Calculated properties

Q: What does Boltzmann equation in r2SCAN give for Tl2Cu2HfS4 (C2/m, No. 12)?
A: The off-diagonal share of the lattice thermal conductivity at 300 K from r2SCAN Boltzmann transport is 20.68 %, the lattice thermal conductivity anisotropy ratio κ_max/κ_min at 300 K (BTE, r2SCAN) is 3.04, the lattice thermal conductivity along the least conductive direction at 300 K (BTE, r2SCAN) is 0.41 W/(m K), the r2SCAN Boltzmann-equation mean phonon linewidth relative to frequency at 300 K is 5.79 % and the r2SCAN BTE lattice thermal conductivity at 300 K, averaged over x, y and z is 0.83 W/(m K).

Q: What does r²SCAN give for Sm6SbO12 (0001) (R-3, No. 148)?
A: The surface energy γ is 0.94 J/m2.

Task: estimate the r²SCAN result for rock-salt VC.
Answer: bulk resistivity at room temperature 34.7 micro-ohm cm
In the lab, it shows a resistivity of 150 μΩ cm.

Q: What does r²SCAN give for BaCuAs (P63/mmc, No. 194)?
A: The average volume per atom is 25.1 Å3/atom.